DFT results

* Cl diffusion along the coincident-site Rh(111)/SiO2(0001) heterointerface (O-terminated α-quartz SiO2), 13:4 surface unit cells, twist angle 13.9°, in-plane strain in SiO2 of -1.5% and -1.5%: r²SCAN (remark: this method missed its lab check; an idealized interface; may depend on the cell's width) substitutional chlorine–rhodium vacancy pair energy relative to the most stable chlorine state there 0.00 eV